| crystal | space group | case | theory | result |
|---|---|---|---|---|
| chalcopyrite CdSnAs2 | I-42d | (110) surface, 6.5 Å film | r2SCAN | ⟨d_NN⟩ 2.598 angstrom; distance between the top and bottom atomic planes of the slab 5.051 angstrom; shortest interatomic contact 2.524 angstrom |
| NbRh | - | (110) film, about 8 Å thick, with Cu for the outermost Rh | PBEsol | ⟨d_NN⟩ 2.641 angstrom; thickness t measured between outermost atomic centres 5.704 angstrom; nearest-neighbour separation between a substitutional atom and the host film 2.656 angstrom |
| rhombohedral ordered In₀.₄Ga₀.₂Al₀.₄P | R3m | (112̄0) surface plane, 4.0 Å film | PBEsol | ⟨d_NN⟩ 2.337 angstrom; distance between the top and bottom atomic planes of the slab 2.671 angstrom; shortest interatomic contact 2.289 angstrom |
| CoAl3 | Pm-3m | (111) surface, 13.0 Å film | PBEsol | ⟨d_NN⟩ 2.566 angstrom; distance between the top and bottom atomic planes of the slab 11.11 angstrom; shortest interatomic contact 2.497 angstrom |